DFT results

the reaction Ir(hfac)(CO)2* → Ir(CO)2* + hfac* on Ir(111) precovered with 5.6 NH per nm², 1.61 nm² cell, hfac: hexafluoroacetylacetonate by harmonic transition-state theory on r2SCAN+rVV10//rev-vdW-DF2 (remark: the same calculation in rev-vdW-DF2 missed its lab check on clean surfaces' barriers; the layer rearranges into a lower form than its reference; the layer has a lower arrangement that the search missed; the barrier may be too high, as the path starts above the reactants' lowest state; counts from the reactant's rearranged layer; the top may be too high, as its layer is in a higher form than the reactant's; the search may have missed a lower arrangement of the layer; may be too fast, as any rise to the separated fragments isn't counted) => log10 of the forward rate constant in s⁻¹ (200 °C) -2.5, log10 of the forward rate constant in s⁻¹ (300 °C) 0.1, log10 of the forward rate constant in s⁻¹ (400 °C) 1.9
reaction N2H4* → 2 NH2* on Ru(10-15) precovered with 1.8 PhEt per nm², 1.69 nm² cell, PhEt: ethylbenzene by harmonic transition-state theory on r2SCAN+rVV10//rev-vdW-DF2 (remark: the same calculation in rev-vdW-DF2 missed its lab check on clean surfaces' barriers) => log10 of the forward rate constant in s⁻¹ (200 °C) 10.1, log10 of the forward rate constant in s⁻¹ (300 °C) 10.7, log10 of the forward rate constant in s⁻¹ (400 °C) 11.1, log10 of the backward rate constant in s⁻¹ (300 °C, per site at unit coverages) -14.7
bond cleavage in CH3CH2OH* yielding CH3CHOH* and H* on the (110) facet of Mo after preadsorption of 2.3 C5H4Et per nm², 1.75 nm² cell by harmonic transition-state theory on RPBE//rev-vdW-DF2 (remark: the reactant is unbound in this method, so this means little) => log10 of the forward rate constant in s⁻¹ (200 °C) -3.9, log10 of the forward rate constant in s⁻¹ (300 °C) -1.2, log10 of the forward rate constant in s⁻¹ (400 °C) 0.6
reaction Rh(EtCp)(chd)* + H* → Rh(chd)* + EtCpH* on Rh(211) precovered with 11.2 H per nm², 1.78 nm² cell, EtCpH: 1-ethylcyclopentadiene, chd: 1,3-cyclohexadiene by harmonic transition-state theory on rev-vdW-DF2 (remark: this method missed its lab check on clean surfaces' barriers; an earlier saddle may be higher; may be too fast, as any rise to the separated fragments isn't counted) => log10 of the forward rate constant in s⁻¹ (200 °C, per site at unit coverages) 6.2, log10 of the forward rate constant in s⁻¹ (300 °C, per site at unit coverages) 7.6, log10 of the forward rate constant in s⁻¹ (400 °C, per site at unit coverages) 8.6